DFT results

Co5 Ta4 [I4/mmm] was studied in EAM (force field), where its c44 equals 120.9 GPa, its Poisson's ratio ν_H in the Hill approximation equals 0.351, its longitudinal wave velocity of the polycrystalline aggregate equals 4.625 km/s, its isotropic aggregate V_S equals 2.216 km/s and its Debye temperature derived from elastic moduli equals 312.0 K. Ba6Ni5O15 [R32] was studied in HSE, where its theoretical VBM–CBM gap equals 2.41 eV. YScAl4N6 [Pm] (+1.2% uniaxial strain along [001]) was studied in GGA-PBEsol, where its hole effective mass (harmonic mean over directions) equals 0.437 m0, its strain energy equals 1.993 meV per atom and its uniaxial stress (tension positive) equals 5.511 GPa. Mn1 O6 Sc2 Zr1 [R3] was studied in rigid-ion Morse (force field) (remark: without LO-TO splitting), where its ω_max(Γ) equals 775 1/cm. Within PET-OMat-S (machine-learned potential), Cu1 I1 O6 Sr1 [P-31c] (-1% (0001) biaxial strain) is found to have a volume per atom of 14.0 Å^3/atom. Al3 B2 Ga1 N6 [P3m1] was studied in r²SCAN, where its a-axis length equals 2.958 Å, its c-axis lattice parameter equals 14.44 Å, its crystallographic density D_x equals 3.890 g/cm^3, its average distance from each atom to its closest neighbor equals 1.725 Å, its minimum distance from N to its nearest neighbors equals 1.513 Å and its maximum distance from N to its first-shell neighbors equals 1.945 Å. Within PET-OMat-S (machine-learned potential), Ge1 Pt4 Te5 [R-3m] is found to have a G_Hill of 32.05 GPa, a Young's modulus (Voigt–Reuss–Hill average) of 85.96 GPa, a c11 of 134.9 GPa, a c12 of 59.86 GPa, a c13 of 78.37 GPa and a c33 of 109.5 GPa. Within MACE-MPA-0 (machine-learned potential), Cr4 Ta3 [I4/mmm] is found to have a B_0 of 234 GPa. Within RPA@r2SCAN, CoTi2S4 [C2/m] (remark: doubtful: it includes the strain energy of another functional's geometry) is found to have a ΔH_f of -1.30 eV per atom. Within HSE, Au2 Ga2 Pb1 [P6_3/mmc] is found to have a B_0 of 71 GPa. Co4 Fe1 Ni1 [P6/mmm] was studied in PET-OMat-S (machine-learned potential), where its B_0 equals 183 GPa. Within r²SCAN, InAl3P3As [P3m1] is found to have a c33 of 169.8 GPa, a c44 of 35.79 GPa, a Poisson's ratio ν_H in the Hill approximation of 0.270, an empirically predicted hardness H_V of 6.635 GPa, a longitudinal wave velocity of the polycrystalline aggregate of 6.418 km/s and an isotropic aggregate V_S of 3.604 km/s. Ge4 Nb1 Ti2 Zr3 [Amm2] was studied in SCAN, where its DOS within ~0.2 eV of E_F equals 0.791 states/eV per atom. Co4 Ni1 Ru1 Ti4 [P4/mmm] was studied in PET-OMat-S (machine-learned potential), where its B_0 equals 170 GPa. Within SevenNet-l3i5 (machine-learned potential), Br4 Mn1 Rb2 [Fmmm] (uniaxial ε_[001] = +2%, ε_⊥ = 0) is found to have a strain energy of 1.207 meV per atom and a uniaxial stress (tension positive) of 0.516 GPa. Within SOGGA11, Ce2 Pt4 Sn3 Zn1 [P-4m2] (-0.75% (110) biaxial strain) is found to have a DOS within ~0.2 eV of E_F of 1.972 states/eV per atom, a spin polarisation of the electronic states near the Fermi level of 61.69 % and a highest spin magnetic moment among all atomic sites of 0.666 μB.